Simulation summary

amorphous In-Ga-Zn oxide (In:Ga:Zn = 10:1:1), O atom (bonded to 3 In and 1 Ga; 2.92 Å from the defect) at an O vacancy with one H 3.1 Å away (charge -1; as H on metal; the missing O was bonded to 4 In; the metals nearest to the vacant site are In at 1.7 Å, In at 1.9 Å, In at 2.2 Å, In at 3.1 Å and In at 3.7 Å); r²SCAN (remark: such values missed their lab check; a learned potential made the glass; it may ionize in a larger cell; metals trap two of the electrons, and in HSE06 such forms are almost never as stable as charge +1); C_Q(¹⁷O): 2.82 MHz; η_Q: 0.17
amorphous Ga-Zn mixed oxide with a molar Ga-to-Zn ratio of 2:1, O atom (bonded to 2 Ga and 1 Zn; 3.90 Å from the defect) at interstitial H (charge -1; as a hydroxyl; nearest metals Ga at 2.4 Å, Ga at 2.6 Å, Ga at 2.9 Å, Zn at 3.0 Å and Ga at 3.1 Å); LAK on r2SCAN geometries (remark: such values missed their lab check; a learned potential made the glass; metals trap two of the electrons; the sign means little, as η is near 1); C_Q(¹⁷O): 5.05 MHz